Computed values

compound  case  method  shortest bond length Sb-Ga [Å]  longest bond length Sb-Ga [Å]
clean GaSb(110) surface  surface Sb atom (bonded to 3 Ga; level with the surface's top heavy atom; one of 6 alike)  r²SCAN+rVV10  2.63  2.67